Computed values

Q: What does DFT-r2SCAN give for Fe4PtPd2Ni3 (P4mm)?
A: The net magnetic moment μ is 1.5 μ_B/atom.

Task: estimate the SCAN+rVV10 result for Rb₃OsSe₄ (#139).
Answer: net magnetic moment μ 0.2 μ_B/atom